DFT results

According to hybrid DFT (HSE06), Sc6FeZn5 in C2/m has a density of states within about 0.4 eV of the Fermi level of 0.467 states/eV per atom.

At the DFT (PBEsol) level, a neutral vacancy on the Sn sublattice in TiRh2Sn in I4/mmm (calculated in a cell of 32 atoms) (remark: doubtful: the average over energy may be far from the value at the Fermi level itself, and can even change the other way) shows a density of states within about 0.4 eV of the Fermi level of 0.464 states/eV per atom.

At the HSEsol level, a Zn-for-Pt substitution in TaPt in Pmma (1 of 16 replaced) shows a density of states within about 0.4 eV of the Fermi level of 0.580 states/eV per atom.

At the WC level, Ba3LaFe2O9 in P-3m1 shows a density of states within about 0.4 eV of the Fermi level of 0.342 states/eV per atom, a spin polarisation near the Fermi level of -25.68 % and a largest spin moment on one atom of 2.393 μB.

According to hybrid DFT (HSE06), Si substituting for Ge (site 2 of 3) in Y2AgNi3Ge4 in C222 (1 in 12) has a density of states within about 0.4 eV of the Fermi level of 0.325 states/eV per atom.

According to HSEsol+SOC, Sr3Pt in P312 has a density of states within about 0.4 eV of the Fermi level of 0.501 states/eV per atom.

At the DFT (r2SCAN) level, a Cu-for-Mn substitution in Mn2Fe9Pt in P2/m (1 of 6 replaced) shows a density of states within about 0.4 eV of the Fermi level of 0.672 states/eV per atom, a spin polarisation near the Fermi level of -58.20 %, a net spin moment of the cell of 93.71 μB and a largest spin moment on one atom of 3.502 μB.

At the hybrid DFT (HSE06) level, Ba substituting for Sr in SrMgInAl2 in Imm2 (1 in 9) shows a density of states within about 0.4 eV of the Fermi level of 0.246 states/eV per atom.